| Compound | Space group | System | Functional | Density of states within about 0.2 eV of the Fermi level [states/eV per atom] |
|---|---|---|---|---|
| MgLa2Zn | Fm-3m | (110) surface plane, 5.4 Å thick film | r²SCAN+D3(BJ)-ATM | 1.401 |